First-principles data

Task: estimate the rev-vdW-DF2 result for an ordered monolayer of the thiol C8H18S (R-SH → RS* + ½ H2, R = octyl) on (111) face of bare iridium (5.24 molecules per nm², 1 per cell).
Answer: number of gauche bonds in the tails 0 per cell, mean number of bonds to the surface 3 per molecule and mean bond length from the molecule's S to the surface's Ir 2.54 Å

Q: What does rev-vdW-DF2 give for CH3C-covered Si-terminated C54-TiSi2(111) (1.36 nm² cell)?
A: The work function (8.8 per nm²) is 3.77 eV and the mean Bader charge per adsorbate (8.8 per nm²) is -1.77 e.

Task: estimate the a collision-limit estimate on ωB97M(2)//PBE0-D3(BJ) result for the gas-phase reaction Hf(NCO)(OMe)3 → Hf(OMe)3 + NCO (remark: not checked against measurements).
Answer: log10 of an upper bound on the high-pressure rate constant in s⁻¹ (200 °C) -37.8, log10 of an upper bound on the high-pressure rate constant in s⁻¹ (300 °C) -27.6 and log10 of an upper bound on the high-pressure rate constant in s⁻¹ (400 °C) -20.4

Task: estimate the scalar-relativistic LDA result for an isolated neutral Br–W atom pair (lowest electronic state found, head-on collision, by centre-of-mass energy) (remark: not checked against measurements).
Answer: distance of closest approach (at 300 eV) 0.916 Å, distance of closest approach (at 1000 eV) 0.678 Å and distance of closest approach (at 3000 eV) 0.502 Å